Compound & Symmetry & Case & Functional & Remark & Result \\
\hline
hexagonal CdS (cadmium(II) sulfide) & P6$_3$mc, No. 186 & prism-plane stacking fault with (11$\bar{2}$0) fault plane, R = 1/2[1$\bar{1}$01] & PBEsol on r²SCAN geometries & not checked against measurements & fault energy 248 mJ/m² \\
4H-polytype SiC, (000$\bar{1}$) surface with bilayer steps, remaining dangling bonds terminated by H & - & reaction H(g) + Cl* → HCl(g) (abstraction by a radical) at a surface Si atom at a step's edge, co-adsorbed H on an adjacent Si, slab supercell with 2.62 nm² surface area per side & ωB97M-V//r²SCAN+rVV10 with a CCSD(T) cluster correction & r2SCAN+rVV10 missed its lab check on barriers & activation barrier (from the adsorbed state) 0.75 eV; transition-state energy (relative to the separated reactants) 0.74 eV; reverse barrier (from the adsorbed products) 0.57 eV; overall barrier (largest rise from any state to a later one, desorption included) 0.75 eV \\
wurtzite InN & P63mc & interstitial Co & r2SCAN meta-GGA & - & distance from the Co atom to its nearest neighbour, N (charge +3) 1.89 Å; distance from the Co atom to its nearest neighbour, N (charge +2) 1.87 Å \\
gas-phase electron-impact dissociative ionization e + CH$_2$ClBr → CHClBr⁺ + H + 2e & - & - & r²SCAN-D4//ωB97X-D3(BJ) & - & thermochemical threshold energy at 0 K 12.07 eV \\
cubic Al1 Pd1 (110) surface & P2$_1$3, No. 198 & outer planes as cut: AlPd/Al/Al/AlPd at depths of 0.0/0.7/1.1/1.7 Å & RPBE//rev-vdW-DF2 & not checked against measurements & surface energy (at mid-range chemical potentials) 1.59 J/m2 \\
amorphous RuO$_2$ film on Ru(0001) bearing 3.8 OH/nm² (model of the native oxide on Ru) & - & tetrakis(dimethylamido)hafnium adsorbed, surface cell area 1.57 nm² & r²SCAN+rVV10 & a structure isn't fully relaxed; includes a change of the surface's moments; includes a rearrangement of the surface; one patch of a glass that a learned potential made & change in the cell's dipole moment on adsorption (positive if its positive end points outward) 1.12 e Å; change in work function on adsorption -1.29 eV; zero-point correction to the adsorption energy 0.17 eV; harmonic entropy of adsorption (250 °C, 1 bar) -283 J/(mol K) \\
amorphous Ta2O5 with 4.7 OH per nm², carrying the product of O-H* + MoO2Cl2 → O-MoO2Cl* + HCl & - & H2 adsorbed, 1.27 nm² cell, gas at 10 Pa & transition-state theory on optB88-vdW//r²SCAN+rVV10 & not checked against measurements; one patch of a glass that a learned potential made; the precursor's own reaction is doubtful; the reference surface relaxed to a lower form; the slab has a lower form & log10 of the equilibrium fractional coverage by the intact molecule, ignoring reactions (250 °C) -7.8 \\
NH* on Si-terminated PtSi(011) (axis setting b < a < c) & - & supercell area of 1.58 nm² & rev-vdW-DF2 & not checked against measurements; the surface itself rearranges; at best metastable in rev-vdW-DF2; lies above a mixture of thinner and denser layers in rev-vdW-DF2 & mean formation energy per adsorbate (11.4 per nm², against NH3(g) and H2(g)) 0.51 eV; mean formation energy per adsorbate (12.0 per nm², against NH3(g) and H2(g)) 0.50 eV \\
ZnO (zinc(II) oxide) & - & Ni$_{\mathrm{Zn}}$, charge +1, spin 3/2, about C3v symmetry, nucleus: Zn with 4 O at 1.95 to 2.03 Å, 3.25 Å from the atom with the most spin, mean of 6 alike & DD-PBE0 on HSE06 geometries & the isotropic part lacks core polarization & isotropic ⁶⁷Zn hyperfine coupling a -0.86 MHz; axial ⁶⁷Zn hyperfine coupling b (A∥ = a + 2b) 0.25 MHz \\
monoclinic PtF$_5$ (platinum pentafluoride) & P2$_1$/c, No. 14 & - & optB88-vdW//rev-vdW-DF2 & open d shells are described poorly without a U; only collinear orders in a small cell were searched & net magnetic moment per formula unit 1 μB; largest atomic moment 0.43 μB \\
adsorbate-free Ru(0001) & - & surface Ru atom (bonded to 9 Ru, and to C of the adsorbate; level with the adsorbate-free surface's top heavy atom; one of 4 alike) beside reacted Cr(CO)6 (split into C4CrO4 (on Ru) and 2 × CO (on Ru)), adsorbate coverage of 0.99 per nm² & r²SCAN on r²SCAN+rVV10 geometries & other products may be lower & Bader charge of Ru (ground state) 0.09 e; Bader charge of Ru (with the core hole, counting its charge) -0.21 e; range of the initial-state Ru 3d5/2 shifts over the like atoms (highest less lowest) 0.07 eV \\
zinc-blende InP & F-43m & Te on P's site, charge +1, no free-carrier scattering, 1e20 defects/cm³, 300 K, relaxation-time approximation & r²SCAN + T-matrix and Boltzmann transport & this method missed its lab check on dopants that give free carriers; the defect's scattering is probably a little low & phonon frequency (below which 50% of the heat is carried) 1.2 THz; phonon mean free path (below which 50% of the heat is carried) 240 nm \\
monoclinic arsenic(III) selenide & - & P$_{\mathrm{i}}$ & HSE06 hybrid DFT & a lower state may be missing; a further charge may be stable; this method missed its lab check & highest stable charge 3 e \\
cubic C (carbon) & Fd$\bar{3}$m, No. 227 & under [110] uniaxial compressive stress & r2SCAN meta-GGA & - & strain energy (at 0.8% compressive strain) 1.4 meV/atom; strain energy (at 2% compressive strain) 8.9 meV/atom; strain energy (at 4% compressive strain) 37.0 meV/atom; strain energy (at 6% compressive strain) 86.9 meV/atom; strain energy (at 8% compressive strain) 161.4 meV/atom; strain energy (at 10% compressive strain) 263.3 meV/atom \\
two-atom system of uncharged Ar and Zn in free space & - & lab energies for Ar on stationary Zn, classical scattering off the repulsive wall of the lowest electronic state found & scalar-relativistic r²SCAN & not checked against measurements & nuclear stopping cross section (at 161 eV) 255 eV Å²; nuclear stopping cross section (at 483 eV) 440 eV Å²; nuclear stopping cross section (at 1611 eV) 765 eV Å²; nuclear stopping cross section (at 4833 eV) 1110 eV Å² \\
decomposition of MoCl$_5$* to MoCl$_4$* + Cl* over silicon-terminated tetragonal MoSi$_2$(112) with preadsorbed hydrogen (7.3 atoms/nm²) & - & supercell area of 1.24 nm² & harmonic transition-state theory on r²SCAN+rVV10//rev-vdW-DF2 & the same calculation in rev-vdW-DF2 missed its lab check on clean surfaces' barriers; the layer rearranges into a higher form than its reference, and a lower one may exist; it may split as it lands; the surface itself rearranges; may be too fast, as any rise to the separated fragments isn't counted & log10 of the forward rate constant in s⁻¹ (200 °C) 3.8; log10 of the forward rate constant in s⁻¹ (300 °C) 5.3; log10 of the forward rate constant in s⁻¹ (400 °C) 6.3 \\
amorphous In-Zn mixed oxide with a molar In-to-Zn ratio of 5:1 & - & O atom (bonded to 4 In at 2.10 to 2.26 Å), melt-quench model no. 1, without defects & r²SCAN with semicore states & such values missed their lab check; a learned potential made the glass & quadrupole coupling C_Q of ¹⁷O -2.60 MHz \\
adlayer of OH on the Si termination of MnP-type RhSi(011) in the b < a < c setting & - & supercell area of 1.58 nm² & r²SCAN+rVV10//rev-vdW-DF2 & not checked against measurements & mean formation energy per adsorbate (0.6 per nm², against H2O(g) and H2(g)) -1.35 eV; mean formation energy per adsorbate (2.5 per nm², against H2O(g) and H2(g)) -1.34 eV; mean formation energy per adsorbate (5.1 per nm², against H2O(g) and H2(g)) -1.34 eV \\
fluorite calcium fluoride & - & Zr$_{\mathrm{Ca}}$ & r2SCAN meta-GGA & - & Bader charge of the Zr atom (defect charge +2) 2.93 e; Bader charge of the Zr atom (defect charge +1) 2.36 e; Bader charge of the Zr atom (defect charge 0) 1.74 e \\
orthorhombic HfZrO$_4$ (HZO) & Cmmm, No. 65 & As$_{\mathrm{i}}$ & HSE06 hybrid DFT & the guest may have taken a host atom's site & distance from the As atom to its nearest neighbour, O (charge +3) 1.74 Å \\
process e⁻ + Si(NC$_4$H$_8$) → Si⁻ + NC$_4$H$_8$ (DEA, gas phase) & - & ligand: pyrrolidino & PBE0-D3(BJ)//ωB97X-D3(BJ) & not checked against measurements & thermochemical threshold energy at 0 K 2.35 eV \\
amorphous In-Ga-Zn-O (In:Ga:Zn = 3:1:1) & - & In atom (bonded to 5 O; to 6 O without the defect; 2.99 Å from the defect) at interstitial H (charge -1; as a hydroxyl; nearest metals Ga at 2.3 Å, In at 2.5 Å, In at 2.5 Å, In at 2.8 Å and Ga at 2.9 Å) & r2SCAN meta-GGA & not checked against measurements; a learned potential made the glass; it may ionize in a larger cell; metals trap two of the electrons, and in HSE06 such forms are almost never as stable as charge +1; includes a lasting rearrangement of the glass; without the cell's charged background, about 0.2 eV higher per unit of positive charge; with the core hole its sign may differ & initial-state In 1s binding-energy shift (relative to its element's mean in the defect-free film) -0.08 eV; initial-state In 1s binding-energy shift (relative to the same atom without the defect) -0.14 eV \\
Ge(100)-(2×1), OH + H on every dimer, non-alternating (all OH on the same side of the dimer row) & - & reaction O-H* + GaMe3 → O-GaMe2* + CH4 (first ligand exchange), 1.28 nm² supercell & r²SCAN+rVV10 & not checked against measurements & adsorption energy before reaction (negative if bound) -1.07 eV; reaction energy (from the separated reactants to the separated products) -1.35 eV; reaction energy (from the separated reactants to the separated products, at the best site found) -1.64 eV; reaction energy (from the separated reactants to the adsorbed products, before desorption) -1.55 eV; desorption energy of the gaseous product 0.20 eV \\
epitaxial Zn strained to the in-plane lattice of Mo(100) & - & - & rev-vdW-DF2 & the same calculation in r2SCAN+rVV10 missed its lab check on wetting & energy per atom to add monolayer 1 from the unstrained bulk metal (negative if it wets) -1.20 eV; energy per atom to add monolayer 2 from the unstrained bulk metal 0.06 eV; energy per atom to add monolayer 3 from the unstrained bulk metal 0.09 eV; change in surface energy from the first monolayer, against the bulk metal -1.94 J/m²; binding energy per atom of the first monolayer against free atoms (positive if bound) 2.30 eV; energy per atom to bury the first monolayer under the substrate's top layer 2.05 eV \\